Simulation summary

the gas-phase reaction Cu(Me-amd)2 + H2O → Cu(OH)(Me-amd) + HMe-amd, Me-amd: N,N'-dimethylacetamidinato
functional: transition-state theory on PBE0-D3(BJ)
remark: not checked against measurements; the saddle lies below the separated products; the reactants first form a complex; the barrier from the reactants' complex may be much higher
log10 k_eff (s⁻¹) per molecule at 100 Pa co-reactant pressure and 200 °C: 2.5
log10 k_eff (s⁻¹) per molecule at 100 Pa co-reactant pressure and 300 °C: 2.5
log10 k_eff (s⁻¹) per molecule at 100 Pa co-reactant pressure and 400 °C: 2.6